With HSE06 ΔSCF on r²SCAN+rVV10 geometries, we obtain for a surface O atom (bonded to H and Zn, and to Hf of the adsorbate; donating an H bond to O; 0.1 Å below the adsorbate-free surface's top heavy atom) beside the adsorbed product of the step O-H* + Hf(NEtMe)4 → O-Hf(NEtMe)3* + HNEtMe on hydroxylated wurtzite ZnO(10-10), with 3.0 terminal OH, 3.0 bridging OH and 3.0 H2O per nm² (coverage 0.75 per nm²) (remark: its lab check passed, but had no case like this; the product may have lower forms) an O 1s BE (vs. E_vac of the adsorbate-free surface, one-point calibration to experiment) of 535.48 eV and an oxygen 1s core-electron binding energy shift (ΔCEBE) from the same level in the substrate of 0.52 eV. Calculations on an O atom (in OH; bonded to H, and to Si of the surface; accepting an H bond from O) of reacted O3 (split into OH (with H from the slab, on Si) and HO2 (with H from the slab, on Si)) on α-cristobalite SiO2(101) with 4.9 Si-H groups per nm² (surface concentration Γ = 0.61 nm⁻²) with PBEsol ΔSCF on r²SCAN+rVV10 geometries (remark: its lab check passed, but had no case like this; other products may be lower) yield an O 1s BE (vs. E_vac of the adsorbate-free surface, one-point calibration to experiment) of 538.68 eV and an oxygen 1s core-electron binding energy shift (ΔCEBE) from the same level in the substrate of 0.97 eV. With PBEsol ΔSCF on r²SCAN+rVV10 geometries, we obtain for a surface O atom (bonded to 2 Hf, and to Ta of the adsorbate; 0.2 Å above the adsorbate-free surface's top heavy atom) beside the adsorbed product of the step Ta(NMe2)5 → Ta(NMe2)4* + NMe2* on clean m-HfO2(-111) (surface concentration Γ = 0.76 nm⁻²) (remark: its lab check passed, but had no case like this; the product may have lower forms) an O 1s BE (vs. E_vac of the adsorbate-free surface, one-point calibration to experiment) of 535.64 eV and an oxygen 1s core-electron binding energy shift (ΔCEBE) from the same level in the substrate of -0.02 eV. With r²SCAN ΔSCF on r²SCAN+rVV10 geometries, we obtain for an O atom (in C4H10AlO3; bonded to 2 O) of the adsorbed product of the step O-AlEt2* + O3 → O-AlEt(CH2CH2-OOOH)* (earlier: AlEt3 monomer binds at O-H and loses Et as C2H6) on hydroxylated α-Al2O3 (0001) facet with bridge-bonded OH at a surface concentration of 15.3/nm² (surface concentration Γ = 0.73 nm⁻²) (remark: its lab check passed, but had no case like this; the product may have lower forms; less sure, as electrons probably drifted into a level that the hole pulls down) an O 1s BE (vs. E_vac of the adsorbate-free surface, one-point calibration to experiment) of 539.10 eV, an oxygen 1s core-electron binding energy shift (ΔCEBE) from the same level in the substrate of 4.86 eV and a core-hole screening contribution to the O 1s BE shift relative to the substrate signal of -0.08 eV.